Simulation summary

Task: estimate the r2SCAN+D3(BJ)-ATM result for Mo7WN8 (C2/m) (remark: doubtful: it includes the strain energy of another functional's geometry).
Answer: E_mix (ref. MoN and WN, both P63/mmc) 8.694 meV atom⁻¹